| compound | space group | system | theory | remark | result |
|---|---|---|---|---|---|
| magnesium monoxide (MgO) | Fm-3m, cubic | Au_i center, lowest-energy structure on the migration pathway | r2SCAN | not checked against measurements | relaxation volume in charge state +1 with the Fermi level at the valence band maximum 35.2 Å^3; relaxation volume at charge +1, Fermi level at the bottom of the conduction band 45.0 Å^3 |
| 2H-aluminium nitride | - | Ca_Al-Ge_Al complex, charge-state-specific ground-state geometry | r2SCAN | not checked against measurements | relaxation volume ΔV_rel of the 0 charge state 12.8 Å^3; biaxial strain coefficient of the formation energy, (001) plane, tensile strain positive, charge state q = 0 -291 meV/%; minimum ∂E_form/∂ε over orientations, uniaxial tension along [100] with lateral relaxation, charge state 0 -114 meV/%; highest slope of formation energy vs. tensile strain among defect orientations, uniaxial stress along [100], charge 0 -99 meV/% |
| tantalum diboride (TaB2) | P6/mmm, hexagonal | F_i center, lowest-energy site, F coordinated by 1 B | r2SCAN | the real crystal is probably full of vacancies, unlike this ideal one; rough, from a coarse k-mesh | V_rel 13.2 Å^3 |
| monoclinic hafnium(IV) oxide | P21/c, monoclinic | F_O-In_Hf complex, charge-state-specific ground-state geometry | HSEsol | not checked against measurements | relaxation volume in charge state -2 with the Fermi level at the valence band maximum 10.7 Å^3; relaxation volume at charge -2, Fermi level at the bottom of the conduction band 7.0 Å^3; biaxial strain coefficient of the formation energy ((001) plane, tensile strain positive) in charge state -2, Fermi energy at the valence-band maximum 0 meV/%; linear coefficient of E_f(ε) for uniaxial stress in the [100] direction, ε > 0 in tension, charge state -2, εF at the VBM -70 meV/% |
| hafnon (hafnium(IV) silicate) | - | N_O-Si_Hf complex, charge-state-specific ground-state geometry | DD-r2SCAN | not checked against measurements | relaxation volume in charge state -1 with the Fermi level at the valence band maximum -4.8 Å^3; relaxation volume at charge -1, Fermi level at the bottom of the conduction band -8.7 Å^3; biaxial strain coefficient of the formation energy ((001) plane, tensile strain positive) in charge state -1, Fermi energy at the valence-band maximum 269 meV/%; strain derivative of the defect formation energy for uniaxial stress along [100] (tensile strain positive), charge state -1, EF at the VBM, minimum over defect orientations 73 meV/%; max. dE_f/dε over orientations (uniaxial stress ∥ [100], tensile ε > 0, q = -1, EF = E_VBM) 182 meV/% |
| zinc-blende gallium monoarsenide | - | Ga_As-Li_i complex, charge-state-specific ground-state geometry | DD-r2SCAN | - | relaxation volume in charge state -1 with the Fermi level at the valence band maximum 11.0 Å^3; relaxation volume at charge -1, Fermi level at the bottom of the conduction band -7.2 Å^3; biaxial strain coefficient of the formation energy ((001) plane, tensile strain positive) in charge state -1, Fermi energy at the valence-band maximum -59 meV/%; strain derivative of the defect formation energy for uniaxial stress along [110] (tensile strain positive), charge state -1, EF at the VBM, minimum over defect orientations -35 meV/%; max. dE_f/dε over orientations (uniaxial stress ∥ [110], tensile ε > 0, q = -1, EF = E_VBM) -23 meV/% |
| sapphire (aluminum(III) oxide) | - | La_Al-O_i complex, charge-state-specific ground-state geometry | HSE06 | not checked against measurements | relaxation volume in charge state +1 with the Fermi level at the valence band maximum 27.0 Å^3; relaxation volume at charge +1, Fermi level at the bottom of the conduction band 35.2 Å^3 |
| diamond-cubic germanium | Fd-3m, cubic | Bi_Ge-V_Ge complex, charge-state-specific ground-state geometry | DD-r2SCAN | - | relaxation volume ΔV_rel of the 0 charge state -3.0 Å^3; (dE_f/dε_∥)_min over orientations, (001) biaxial strain, tension positive, q = 0 -14 meV/%; (dE_f/dε_∥)_max over orientations, (001) biaxial strain, tension positive, q = 0 34 meV/%; minimum ∂E_form/∂ε over orientations, uniaxial tension along [110] with lateral relaxation, charge state 0 -15 meV/%; highest slope of formation energy vs. tensile strain among defect orientations, uniaxial stress along [110], charge 0 27 meV/% |
| HfAl | Cmcm, orthorhombic | Cl at a vacancy of Al near Al on Hf's site | r2SCAN | - | defect relaxation volume (192-site supercell) -2.3 Å^3; d_min(defect–Hf) 2.44 Å |
| fcc nickel | - | He_i center, lowest-energy structure on the migration pathway | PBEsol | the same calculation in RPBE missed its lab check | V_rel 7.1 Å^3 |
| rhombohedral perovskite lanthanum aluminium oxide | - | N_O-V_La complex, charge-state-specific ground-state geometry | r2SCAN | rough, as the host's stress is far from linear; not checked against measurements | relaxation volume in charge state +2 with the Fermi level at the valence band maximum 6.2 Å^3; relaxation volume at charge +2, Fermi level at the bottom of the conduction band 4.3 Å^3; biaxial strain coefficient of the formation energy ((001) plane, tensile strain positive) in charge state +2, Fermi energy at the valence-band maximum -143 meV/%; strain derivative of the defect formation energy for uniaxial stress along [100] (tensile strain positive), charge state +2, EF at the VBM, minimum over defect orientations -116 meV/%; max. dE_f/dε over orientations (uniaxial stress ∥ [100], tensile ε > 0, q = +2, EF = E_VBM) 27 meV/% |
| argutite (germanium(IV) oxide) | - | Sc_Ge center, charge-state-specific ground-state geometry | r2SCAN | not checked against measurements | relaxation volume in charge state -1 with the Fermi level at the valence band maximum 9.0 Å^3; relaxation volume at charge -1, Fermi level at the bottom of the conduction band 0.8 Å^3; biaxial strain coefficient of the formation energy ((001) plane, tensile strain positive) in charge state -1, Fermi energy at the valence-band maximum -146 meV/%; linear coefficient of E_f(ε) for uniaxial stress in the [100] direction, ε > 0 in tension, charge state -1, εF at the VBM -39 meV/% |
| columbium (Nb) | Im-3m, cubic | Cl_i migration, at the highest-energy saddle point for 3D diffusion, Cl coordinated by 8 Nb | r2SCAN | rough, from a coarse k-mesh | V_rel 22.6 Å^3 |
| ZrSiO4 | I41/amd | interstitial Al, in the lowest form on its migration path | PBEsol | not checked against measurements | relaxation volume in charge state +3 with the Fermi level at the valence band maximum 8.7 Å^3; relaxation volume at charge +3, Fermi level at the bottom of the conduction band 21.1 Å^3 |
| zinc-blende InP | F-43m | Be on In's site next to P on In's site, in its lowest form at each charge | HSE06 | - | relaxation volume ΔV_rel of the 0 charge state -36.5 Å^3; (dE_f/dε_∥)_min over orientations, (001) biaxial strain, tension positive, q = 0 141 meV/%; (dE_f/dε_∥)_max over orientations, (001) biaxial strain, tension positive, q = 0 150 meV/%; minimum ∂E_form/∂ε over orientations, uniaxial tension along [110] with lateral relaxation, charge state 0 34 meV/%; highest slope of formation energy vs. tensile strain among defect orientations, uniaxial stress along [110], charge 0 105 meV/% |
| Al2Lu | Fd-3m, cubic | O_i-V_Lu complex | r2SCAN | - | defect relaxation volume (192-site supercell) 1.7 Å^3; d_min(defect–Al) 1.85 Å; O defect to vacant-site-center distance 1.89 Å; Bader net charge of the oxygen atom forming the defect -1.71 e |